{"formula": "Ba2Sn0.111Zr0.889O4", "sg": "I4/mmm", "case": "random alloy", "xc": "r2SCAN meta-GGA", "average Sn–O nearest-neighbor distance [Å]": 2.08, "average Zr–O nearest-neighbor distance [Å]": 2.10}
{"formula": "Ti0.75Zr0.25Si2", "sg": "Cmcm, #63", "case": "random solid solution", "xc": "r2SCAN meta-GGA", "average Ti–Si nearest-neighbor distance [Å]": 2.69, "average Zr–Si nearest-neighbor distance [Å]": 2.74}
{"formula": "In3Te2Se2", "sg": "R-3m", "case": "random alloy", "xc": "r2SCAN+rVV10", "average In–Te nearest-neighbor distance [Å]": 3.00, "average In–Se nearest-neighbor distance [Å]": 2.88}
{"formula": "Ni2Ge0.75Fe0.25O4", "sg": "Fd-3m, #227", "case": "random solid solution", "xc": "r2SCAN+U", "average Ge–O nearest-neighbor distance [Å]": 1.78, "average Fe–O nearest-neighbor distance [Å]": 1.91}
{"formula": "CdS0.25Te0.75", "sg": "P63mc", "case": "random alloy", "xc": "r2SCAN+rVV10", "average Cd–S nearest-neighbor distance [Å]": 2.58, "average Cd–Te nearest-neighbor distance [Å]": 2.81}
{"formula": "Y0.5Ca0.5B6", "sg": "Pm-3m, #221", "case": "random solid solution", "xc": "r2SCAN meta-GGA", "average Y–B nearest-neighbor distance [Å]": 3.02, "average Ca–B nearest-neighbor distance [Å]": 3.02}
{"formula": "Co0.254Pt0.746", "sg": "Fm-3m, #225", "case": "random solid solution", "xc": "r2SCAN meta-GGA", "mean nearest-neighbour Co–Co distance [Å]": 2.69, "average Co–Pt nearest-neighbor distance [Å]": 2.71, "mean nearest-neighbour Pt–Pt distance [Å]": 2.76}
{"formula": "LuNi0.25Co0.75O3", "sg": "Pnma, #62", "case": "random solid solution", "xc": "r2SCAN+U", "average Ni–O nearest-neighbor distance [Å]": 1.96, "average Co–O nearest-neighbor distance [Å]": 1.94}
{"formula": "Mo(Se0.9715O0.0285)2", "sg": "R3m, #160", "case": "random solid solution", "xc": "r2SCAN+rVV10", "average Mo–Se nearest-neighbor distance [Å]": 2.53, "average Mo–O nearest-neighbor distance [Å]": 2.06}
{"formula": "LuNb0.35Ta0.65O4", "sg": "C2/c, #15", "case": "random solid solution", "xc": "r2SCAN meta-GGA", "average Nb–O nearest-neighbor distance [Å]": 1.89, "average Ta–O nearest-neighbor distance [Å]": 1.90}
{"formula": "Y0.5Pr0.5VO3", "sg": "Pnma, #62", "case": "random solid solution", "xc": "r2SCAN+U", "average Y–O nearest-neighbor distance [Å]": 2.45, "average Pr–O nearest-neighbor distance [Å]": 2.53}
{"formula": "LuV0.5Ni0.5O3", "sg": "Pnma, #62", "case": "random solid solution", "xc": "r2SCAN+U", "average V–O nearest-neighbor distance [Å]": 1.95, "average Ni–O nearest-neighbor distance [Å]": 2.06}
{"formula": "Pt0.75Pd0.25Te2", "sg": "P-3m1", "case": "random alloy", "xc": "r2SCAN+rVV10", "average Pt–Te nearest-neighbor distance [Å]": 2.70, "average Pd–Te nearest-neighbor distance [Å]": 2.72}
{"formula": "Cd0.875Cr0.125Se", "sg": "P63mc, #186", "case": "random solid solution", "xc": "r2SCAN+rVV10", "average Cd–Se nearest-neighbor distance [Å]": 2.64, "average Cr–Se nearest-neighbor distance [Å]": 2.52}
{"formula": "Ni0.75Zn0.25Pt", "sg": "P4/mmm", "case": "random alloy", "xc": "r2SCAN meta-GGA", "mean nearest-neighbour Ni–Ni distance [Å]": 2.74, "average Ni–Zn nearest-neighbor distance [Å]": 2.74, "average Ni–Pt nearest-neighbor distance [Å]": 2.63, "mean nearest-neighbour Zn–Zn distance [Å]": 2.84, "average Zn–Pt nearest-neighbor distance [Å]": 2.65}
{"formula": "InGaSe (In content 50%)", "sg": "P-6m2, #187", "case": "random solid solution", "xc": "r2SCAN+rVV10", "mean nearest-neighbour In–In distance [Å]": 2.76, "average In–Ga nearest-neighbor distance [Å]": 2.61, "average In–Se nearest-neighbor distance [Å]": 2.64, "mean nearest-neighbour Ga–Ga distance [Å]": 2.46, "average Ga–Se nearest-neighbor distance [Å]": 2.47}
{"formula": "Co0.75Re0.25", "sg": "P63/mmc, #194", "case": "random solid solution", "xc": "r2SCAN meta-GGA", "mean nearest-neighbour Co–Co distance [Å]": 2.53, "average Co–Re nearest-neighbor distance [Å]": 2.57, "mean nearest-neighbour Re–Re distance [Å]": 2.62}
{"formula": "Ni0.746Rh0.254", "sg": "Fm-3m", "case": "random alloy", "xc": "r2SCAN meta-GGA", "mean nearest-neighbour Ni–Ni distance [Å]": 2.52, "average Ni–Rh nearest-neighbor distance [Å]": 2.55, "mean nearest-neighbour Rh–Rh distance [Å]": 2.61}
{"formula": "Pb0.945Sn0.055S", "sg": "Fm-3m", "case": "random alloy", "xc": "r2SCAN+rVV10", "average Pb–S nearest-neighbor distance [Å]": 2.97, "average Sn–S nearest-neighbor distance [Å]": 2.92}
{"formula": "GdTi0.875Ga0.125O3", "sg": "Pnma, #62", "case": "random solid solution", "xc": "r2SCAN+U", "average Ti–O nearest-neighbor distance [Å]": 2.05, "average Ga–O nearest-neighbor distance [Å]": 2.01}
{"formula": "(Ba0.1Sr0.9)2CuO3", "sg": "Immm, #71", "case": "random solid solution", "xc": "r2SCAN meta-GGA", "average Ba–O nearest-neighbor distance [Å]": 2.68, "average Sr–O nearest-neighbor distance [Å]": 2.60}
{"formula": "Sc3.75Al0.25C3", "sg": "I-43d", "case": "random alloy", "xc": "r2SCAN meta-GGA", "average Sc–C nearest-neighbor distance [Å]": 2.25, "average Al–C nearest-neighbor distance [Å]": 2.03}
{"formula": "InPAs (As content 37.8%)", "sg": "F-43m, #216", "case": "random solid solution", "xc": "r2SCAN+rVV10", "average In–P nearest-neighbor distance [Å]": 2.56, "average In–As nearest-neighbor distance [Å]": 2.62}
{"formula": "Ni0.5Zn0.5WO4", "sg": "P2/c, #13", "case": "random solid solution", "xc": "r2SCAN+U", "average Ni–O nearest-neighbor distance [Å]": 2.07, "average Zn–O nearest-neighbor distance [Å]": 2.10}